Computed values

Compound, Space group, System, Theory, Remark, Isotropic ⁹¹Zr HFCC [MHz]
monoclinic zirconia, P2_1/c, "Nb(Zr)-Sr(Zr) associate, charge 0, spin 1/2, about C1 symmetry, nucleus: Zr with 7 O at 2.03 to 2.25 Å, 3.12 Å from the atom with the most spin", r2SCAN on HSE06 geometries, this charge is never the stable one; the isotropic part is numerically unsure by about 3 MHz; the isotropic part lacks core polarization; in a test radical the isotropic part was over 25% off the all-electron value, 4.41